With DFT-PBE, we obtain for rhombohedral Fe$_2$S$_3$ in R-3c, No. 167 a density of states N(E) averaged over approximately E$_F$ ± 0.4 eV of 0.726 states/eV per atom.

Calculations on sulfur at the fluorine position (S$_{\mathrm{F}}$) in rhombohedral CrF$_3$ in R-3c, No. 167 (substituted fraction x = 1/24) with DFT-PBE yield an energy of substitution of 4.3 eV.